BaSi2O5 in C2/c
functional: r2SCAN, without spin-orbit coupling, over all directions
m$_{e}$*: 0.49 m_0

Na$_{2}$NiO$_{2}$(130) surface in Cmc2$_{1}$, non-spin-polarized
functional: r2SCAN+rVV10
ionization potential (IP): 2.97 eV

Hg$_{2}$Cd$_{2}$ZnSe$_{5}$ in I$\bar{4}$m2
functional: r2SCAN+rVV10
atomic volume: 27.3 A^3/atom

SrAg2GeS4 in I-42m
functional: HSE
computed direct band gap: 1.92 eV